compound; symmetry; theory; result
HfTiN; Cmmm; r²SCAN; "mean Bader atomic volume of hafnium 17.5 Å³; mean Bader atomic volume of titanium 12.0 Å³; mean Bader atomic volume of nitrogen 11.9 Å³"
La2Fe3Co; R-3m, rhombohedral; r²SCAN; "spectral width of the hyperbolic regime 0.00 eV; average interband ε₂ between 800 and 2500 nm 44"